Simulation summary

With r2SCAN+rVV10, we obtain for the etch step (*O)SiCl3 + HF(g) → *OH + SiCl3F(g) (HF breaking the last Si-O back bond; once the site has reacted with 2 HCl) on α-cristobalite SiO2(101) slab terminated by 4.9 single Si–OH groups per nm² of surface (1.63 nm² cell) (remark: not checked against measurements) a pre-reaction adsorption energy (negative = favorable) of -0.70 eV, an overall reaction energy (isolated reactants to isolated products) of -0.05 eV, an E(adsorbed products) − E(separated reactants) of -0.36 eV and an E_des of the gaseous product of 0.31 eV.